First-principles data

[r2SCAN] cubic Mg2MoO4 (magnesium molybdenum oxide) (Fd-3m): crystal density = 4.48 g cm⁻³, energy relative to competing phases = 199 meV/atom, E_coh = 5.36 eV atom⁻¹
[PBEsol] cubic LiCo3C (lithium cobalt carbide) (Pm-3m): crystal density = 6.54 g cm⁻³, energy relative to competing phases = 50 meV/atom, N(E_F) = 1.05 per eV per atom
[r2SCAN] Sr3Y2Si3 (P4/mbm): crystal density = 3.73 g cm⁻³, energy relative to competing phases = 69 meV/atom, E_coh = 4.01 eV atom⁻¹, N(E_F) = 0.37 per eV per atom
[r2SCAN] tetragonal Co-Ni-Pt compound CoNiPt2 (P4/mmm): crystal density = 15.95 g cm⁻³, energy relative to competing phases = 6 meV/atom, E_coh = 5.32 eV atom⁻¹, N(E_F) = 0.99 per eV per atom
[r2SCAN+U+rVV10] monoclinic Ga2SnVO4 (gallium tin vanadium oxide) (C2/m): crystal density = 6.28 g cm⁻³, energy relative to competing phases = 112 meV/atom, N(E_F) = 0.13 per eV per atom
[r2SCAN+rVV10] orthorhombic Cu2Hg2SiSe5 (C2221): crystal density = 6.84 g cm⁻³, energy relative to competing phases = 67 meV/atom, E_coh = 3.06 eV atom⁻¹, N(E_F) = 0.14 per eV per atom
[r2SCAN] NbV2S (Cmcm): crystal density = 6.89 g cm⁻³, energy relative to competing phases = 50 meV/atom, E_coh = 5.32 eV atom⁻¹, N(E_F) = 0.88 per eV per atom
[r2SCAN+U] triclinic ZnSc2CrO6 (zinc scandium chromium oxide) (P-1): crystal density = 4.56 g cm⁻³, energy relative to competing phases = 70 meV/atom
[r2SCAN+rVV10] monoclinic CrHfNSe2 (P21/m): crystal density = 7.64 g cm⁻³, energy relative to competing phases = 18 meV/atom, E_coh = 5.50 eV atom⁻¹
[r2SCAN] Y2Ge (I4/mmm): crystal density = 5.39 g cm⁻³, energy relative to competing phases = 82 meV/atom, E_coh = 4.78 eV atom⁻¹, N(E_F) = 0.68 per eV per atom
[r2SCAN] tetragonal Sr3RuO5 (strontium ruthenium oxide) (P4/mbm): crystal density = 5.59 g cm⁻³, energy relative to competing phases = 12 meV/atom
[BEEF-vdW] MnPtO4 (Fdd2): crystal density = 8.37 g cm⁻³
[r2SCAN+rVV10] MgPNS2 (P21/c): crystal density = 2.40 g cm⁻³, energy relative to competing phases = 120 meV/atom, E_coh = 4.12 eV atom⁻¹
[r2SCAN+rVV10] monoclinic ZrNO4 (P21/m): crystal density = 3.87 g cm⁻³, energy relative to competing phases = 127 meV/atom, E_coh = 5.59 eV atom⁻¹
[r2SCAN] triclinic K8Pb2O7(O2) (P1): crystal density = 3.77 g cm⁻³, energy relative to competing phases = 39 meV/atom, E_coh = 3.32 eV atom⁻¹
[PBEsol] tetragonal MnNb6O4 (manganese niobium oxide) (P4/mmm): crystal density = 7.86 g cm⁻³, energy relative to competing phases = 97 meV/atom, N(E_F) = 0.54 per eV per atom
[r2SCAN+rVV10] Rb8Cu3Pd9S16 (Cm): crystal density = 4.54 g cm⁻³, E_coh = 3.80 eV atom⁻¹
[r2SCAN] BaAlO2(O2) (P1): crystal density = 4.15 g cm⁻³, energy relative to competing phases = 40 meV/atom, E_coh = 5.26 eV atom⁻¹
[r2SCAN+U] orthorhombic CuMnGeO4 (Pnma): crystal density = 5.21 g cm⁻³, energy relative to competing phases = 74 meV/atom
[r2SCAN] orthorhombic ordered Sc0.4Ga0.6N (Pmn21): crystal density = 5.20 g cm⁻³, energy relative to competing phases = 224 meV/atom, E_coh = 5.09 eV atom⁻¹
[r2SCAN] SrV3Si2 (Cmcm): crystal density = 4.40 g cm⁻³, energy relative to competing phases = 341 meV/atom, E_coh = 4.40 eV atom⁻¹, N(E_F) = 0.54 per eV per atom
[r2SCAN+U] orthorhombic NiFe2O4 (NFO) (Pmma): crystal density = 5.30 g cm⁻³, energy relative to competing phases = 23 meV/atom; vs lab value: NiFe2O4 (inverse spinel, Fd-3m): density = 5.33 g/cm³ (powder)
[r2SCAN] orthorhombic Tc-Sn compound Tc3Sn (Pmmn), non-spin-polarized: crystal density = 10.94 g cm⁻³, E_coh = 5.37 eV atom⁻¹, N(E_F) = 0.761 per eV per atom
[r2SCAN] orthorhombic La2PdIrO6 (lanthanum palladium iridium oxide) (Ima2): crystal density = 7.87 g cm⁻³, energy relative to competing phases = 120 meV/atom, E_coh = 5.80 eV atom⁻¹, N(E_F) = 0.18 per eV per atom